Calculated properties

crystal  space group  system  theory  result
GaAlP2  P3m1  -0.5% uniaxial strain along [0001]  r²SCAN  lattice constant a 3.858 Å; lattice constant c 6.317 Å; density 3.235 g/cm³; mean distance to the nearest neighbour 2.363 Å; shortest distance from P to its first shell of neighbours 2.361 Å; longest distance from P to its first shell of neighbours 2.373 Å
Al₃InO₆  R3  -  PBEsol  density 5.081 g/cm³; mean distance to the nearest neighbour 1.904 Å; lattice constant a 4.974 Å; lattice constant c 13.35 Å; mean distance from the In site to its 6 nearest neighbours 2.171 Å